Simulation summary

| formula | system | functional | remark | isotropic ²⁷Al HFCC [MHz] | axial part b of the aluminum-27 hyperfine interaction (A∥ = A_iso + 2b) [MHz] |
|---|---|---|---|---|---|
| wurtzite AlN | zirconium incorporated on the aluminum sublattice complexed with gallium incorporated on the aluminum sublattice, charge 0, spin 1/2, about Cs symmetry, nucleus: Al with 4 N at 1.85 to 1.90 Å, 3.25 Å from the atom with the most spin, mean of 2 alike | PBEsol on HSE06 geometries | the isotropic part lacks core polarization | 6.98 | 0.79 |
| sapphire (Al2O3) | yttrium incorporated on the aluminum sublattice complexed with fluorine incorporated on the oxygen sublattice, charge 0, spin 1/2, about C1 symmetry, nucleus: Al with 6 O at 1.85 to 1.98 Å, 5.41 Å from the atom with the most spin | r2SCAN on HSE06 geometries | this charge is never the stable one; the isotropic part lacks core polarization | 24.6 | 1.18 |